DFT results

| Crystal | Space group | Case | Method | Computed band gap [eV] |
|---|---|---|---|---|
| Ti₄Ir₂Co₄NiPtAl₄ | I-42m | uniaxial [001] strain of +2% | r2SCAN | 0.00 |
| C₃H₁₂AlN | R3m | - | HSE06 | 6.71 |
| Nb₂V₂B₃ | C2/m | keeping the Nb₂V₂C₃ lattice | r2SCAN | 0.00 |
| AgFeSnSe₄ | Imma | - | MVS | 0.00 |